Calculations on the reaction GeCl4 → GeCl3* + Cl* on dried a-SiO2 with strained, exposed Si sites and 1.4 free OH/nm² (surface cell area 1.45 nm², p = 10 Pa) with transition-state theory on optB88-vdW//r²SCAN+rVV10 (remark: r2SCAN+rVV10 missed its lab check on sticking probabilities; one patch of a glass that a learned potential made; the product can fall back, so it assumes a further step that takes 1 s; the slab has a lower form; with estimated vibrations) yield a log10 of the net rate per site in s⁻¹ at 150 °C, for this reaction in the absence of competing ones of -1.8, a log10 of the net rate per site in s⁻¹ at 250 °C, for this reaction in the absence of competing ones of -3.9, a log10 of the net rate per site in s⁻¹ at 350 °C, for this reaction in the absence of competing ones of -5.3 and a log10 of the net rate per site in s⁻¹ at 450 °C, for this reaction in the absence of competing ones of -6.3.
Calculations on the reaction BuSH → SH* + C4H9* (BuSH = butanethiol) on Ru(0001), with a full layer of H in fcc hollows (1.01 nm² cell, gas at 10 Pa) with transition-state theory on optB88-vdW//r²SCAN+rVV10 (remark: r2SCAN+rVV10 missed its lab check on sticking probabilities; the product can fall back, so it assumes a further step that takes 1 s; with estimated vibrations) yield a log10 of the net rate per site in s⁻¹ at 150 °C, for this reaction in the absence of competing ones of -15.7, a log10 of the net rate per site in s⁻¹ at 250 °C, for this reaction in the absence of competing ones of -15.3, a log10 of the net rate per site in s⁻¹ at 350 °C, for this reaction in the absence of competing ones of -15.1 and a log10 of the net rate per site in s⁻¹ at 450 °C, for this reaction in the absence of competing ones of -14.9.
Calculations on the reaction Hf(MeCp)2Me(OMe) → Hf(MeCp)2(OMe)* + Me* (Hf(MeCp)2Me(OMe) = methoxo(methyl)bis(methylcyclopentadienyl)hafnium) at a full inhibitor layer of (dimethylamino)trimethylsilane (bound by SiMe3(NMe2) → SiC5H14N* + ½ H2; 2.0 per nm²) on clean tungsten (110) surface (surface cell area 1.48 nm², p = 10 Pa) with transition-state theory on optB88-vdW//r²SCAN+rVV10 (remark: not checked against measurements; a product has no bond to the surface, and might desorb; an unconfirmed saddle; the inhibitors move aside, over an unknown barrier; with estimated vibrations) yield a log10 of the net rate per site in s⁻¹ at 150 °C, for this reaction in the absence of competing ones of -16.3, a log10 of the net rate per site in s⁻¹ at 250 °C, for this reaction in the absence of competing ones of -14.5 and a log10 of the net rate per site in s⁻¹ at 350 °C, for this reaction in the absence of competing ones of -14.7.
With transition-state theory on ωB97M-V//r²SCAN+rVV10, we obtain for the reaction N-H* + Ru(cymene)(chd) → N-Ru(cymene)(chd·H)* (Ru(cymene)(chd) = (1,3-cyclohexadiene)(p-cymene)ruthenium) at a full inhibitor layer of acetic acid (bound by AcOH + NH2* → C2H3O2* + NH3; 4.3 per nm²), less one molecule per cell, on amorphous Si3N4 surface with 4.3 NH2 nm⁻² and 4.3 NH nm⁻² (surface cell area 1.16 nm², p = 10 Pa) (remark: not checked against measurements; a spectator ligand has slipped on or left its metal; an unconfirmed saddle; its edge-sharing tetrahedra may be unusually reactive; one patch of a glass that a learned potential made; the product can fall back, so it assumes a further step that takes 1 s; the slab has a lower form; with estimated vibrations) a log10 of the net rate per site in s⁻¹ at 150 °C, for this reaction in the absence of competing ones of -17.7, a log10 of the net rate per site in s⁻¹ at 250 °C, for this reaction in the absence of competing ones of -17.0 and a log10 of the net rate per site in s⁻¹ at 350 °C, for this reaction in the absence of competing ones of -16.7.